Calculated properties

At the rev-vdW-DF2 level, CHC(O)CHCC adsorbed on Rh(100) (remark: this method missed its lab check) shows a formation energy referenced to gas-phase CH₄, H₂O and H₂ of 5.76 eV.
According to r2SCAN+rVV10//rev-vdW-DF2, HCO adsorbate on Ru(0001) predosed with 1.3 hfac per square nanometre (1.59 nm² cell, hfac: hexafluoroacetylacetonate) (remark: the same calculation in rev-vdW-DF2 missed its lab check on clean surfaces) has a formation energy referenced to gas-phase CH₄, H₂O and H₂ of 1.23 eV.
According to r2SCAN+rVV10//rev-vdW-DF2, SiH3SiH2 adsorbed on Ir(211) precovered with 12.8 F per nm² (1.09 nm² cell) (remark: the same calculation in rev-vdW-DF2 missed its lab check on clean surfaces; the layer rearranges into a higher form than its reference, and a lower one may exist; an adsorbate has partly split; an adsorbed state may be short-lived) has an energy of formation from SiH₄(g) and H₂(g) of -2.81 eV.